{"formula": "AgZnInSe3", "sg": "I-42d", "case": "start: r²SCAN, carriers: electrons", "xc": "G₀W₀@r2SCAN", "m_e* (G0W0, lightest direction) [m0]": 0.11, "maximum eigenvalue of the G0W0 electron effective mass tensor [m0]": 0.12, "assured electron density-of-states effective mass (G0W0) [m0]": 0.11, "electron complexity factor (G0W0)": 0.9, "assured Fermi surface complexity factor for electrons from G0W0": 0.9}